Formula & Case & Theory & Remark & Result \\
\hline
P21/c Hf$_{0.5}$Zr$_{0.5}$O$_{2}$ with 3.12% of the cations replaced by Zn, charge-balanced by O vacancies at 1.56% site concentration & in-plane lattice fixed to the polar phase's (111) plane at +2% biaxial strain, most stable orientation of this phase, one Zr$_{16}$Hf$_{15}$ZnO$_{63}$ special quasirandom structure & r2SCAN+rVV10 & - & Zn effective coordination number 5.6; average bond length l$_{av}$ of Zn 2.124 Å; Hf effective coordination number 6.7; average bond length l$_{av}$ of Hf 2.124 Å; Zr effective coordination number 6.6; average bond length l$_{av}$ of Zr 2.136 Å \\
h-BN-like Zn$_{0.67}$Mg$_{0.33}$O with 4.17% Sc and 2.08% compensating vacancies on the cation sublattice, constrained to be planar & cell and ions relaxed to zero stress, single Zn$_{29}$Mg$_{16}$Sc$_{2}$O$_{48}$ SQS cell & r2SCAN+rVV10 & - & Zn effective coordination number 4.6; average bond length l$_{av}$ of Zn 2.037 Å; Mg effective coordination number 4.8; average bond length l$_{av}$ of Mg 2.026 Å; Sc effective coordination number 4.7; average bond length l$_{av}$ of Sc 2.042 Å \\
layered hexagonal ZnO alloyed with Mn (8.33% of the cation sublattice), flat layers imposed & cell and ions relaxed to zero stress, single Zn$_{44}$Mn$_{4}$O$_{48}$ SQS cell & r2SCAN+rVV10 & - & Zn effective coordination number 4.4; average bond length l$_{av}$ of Zn 2.027 Å; Mn effective coordination number 4.7; average bond length l$_{av}$ of Mn 2.094 Å; O effective coordination number 4.5; average bond length l$_{av}$ of O 2.032 Å \\
Na-Sc codoped zincblende ZnO with 8.33% and 8.33% of the cations replaced, respectively & cell and ions relaxed to zero stress, single Zn$_{40}$Na$_{4}$Sc$_{4}$O$_{48}$ SQS cell & r2SCAN+rVV10 & - & Zn effective coordination number 3.9; average bond length l$_{av}$ of Zn 1.967 Å; Sc effective coordination number 4.0; average bond length l$_{av}$ of Sc 1.984 Å; Na effective coordination number 4.0; average bond length l$_{av}$ of Na 2.203 Å \\
Na-In codoped zincblende ZnO with 4.17% and 4.17% of the cations replaced, respectively & cell and ions relaxed to zero stress, single Zn$_{44}$Na$_{2}$In$_{2}$O$_{48}$ SQS cell & r2SCAN+rVV10 & - & Zn effective coordination number 4.0; average bond length l$_{av}$ of Zn 1.967 Å; In effective coordination number 4.0; average bond length l$_{av}$ of In 2.059 Å; Na effective coordination number 4.0; average bond length l$_{av}$ of Na 2.185 Å \\
rock-salt-structured MgO with Mg-site Zn substitution (4 in 16 f.u.) & one quasi-random cell, stress-free, space group Fmm2 & r2SCAN+rVV10 & not checked against measurements & effective coordination number (ECoN) of Zn 6; maximum zinc offset with respect to its site in the ideal structure 0.01 Å; maximum oxygen offset with respect to its site in the ideal structure 0.04 Å \\
(Li, B) co-doped layered hexagonal ZnO with 8.33% Li and 8.33% B on the cation sites, layers held flat & cell and ions relaxed to zero stress, single Zn$_{40}$Li$_{4}$B$_{4}$O$_{48}$ SQS cell & r2SCAN+rVV10 & - & Zn effective coordination number 4.1; average bond length l$_{av}$ of Zn 1.999 Å; Li effective coordination number 3.8; average bond length l$_{av}$ of Li 1.962 Å; B effective coordination number 2.7; average bond length l$_{av}$ of B 1.371 Å \\
layered hexagonal ZnO alloyed with Co (8.33% of the cation sublattice), flat layers imposed & cell and ions relaxed to zero stress, single Zn$_{44}$Co$_{4}$O$_{48}$ SQS cell & r2SCAN+rVV10 & - & Zn effective coordination number 4.4; average bond length l$_{av}$ of Zn 2.024 Å; Co effective coordination number 4.5; average bond length l$_{av}$ of Co 2.025 Å; O effective coordination number 4.4; average bond length l$_{av}$ of O 2.024 Å \\
vacancy-compensated La-doped rocksalt Zn$_{0.67}$Mg$_{0.33}$O (La on 8.33% and vacancies on 4.17% of all cation sites) & cell and ions relaxed to zero stress, single Zn$_{26}$Mg$_{16}$La$_{4}$O$_{48}$ SQS cell & r2SCAN+rVV10 & - & Zn effective coordination number 5.3; average bond length l$_{av}$ of Zn 2.107 Å; Mg effective coordination number 5.7; average bond length l$_{av}$ of Mg 2.108 Å; La effective coordination number 5.3; average bond length l$_{av}$ of La 2.339 Å \\
zinc blende Zn0.67Mg0.33O with La on 12.5% of the cation sites and compensating vacancies on 6.25% of the cation sites & stress-free, one quasi-random Zn23Mg16La6O48 cell & r2SCAN+rVV10 & - & Zn effective coordination number 4.0; average bond length l$_{av}$ of Zn 1.978 Å; Mg effective coordination number 4.0; average bond length l$_{av}$ of Mg 1.962 Å; La effective coordination number 4.7; average bond length l$_{av}$ of La 2.370 Å \\
layered hexagonal (held flat) ZnO with Na on 8.33% of the cation sites and compensating vacancies on 4.17% of the O sites & stress-free, one quasi-random Zn44Na4O46 cell & r2SCAN+rVV10 & - & Zn effective coordination number 4.3; average bond length l$_{av}$ of Zn 2.017 Å; Na effective coordination number 3.9; average bond length l$_{av}$ of Na 2.176 Å; O effective coordination number 4.4; average bond length l$_{av}$ of O 2.025 Å \\